Simulation summary

TiPd6Sn [P4/mmm]
functional: r2SCAN
volume-normalized absorption cross section of a small nanosphere in water (400–700 nm): 10 μm²/μm³
volume-normalized absorption cross section of a small nanosphere in water (700–1350 nm): 2.8 μm²/μm³

ordered CaAuIn1.5Al0.5 [Cm]
functional: r2SCAN
volume-normalized absorption cross section of a small nanosphere in water (400–700 nm): 13 μm²/μm³
volume-normalized absorption cross section of a small nanosphere in water (700–1350 nm): 5.6 μm²/μm³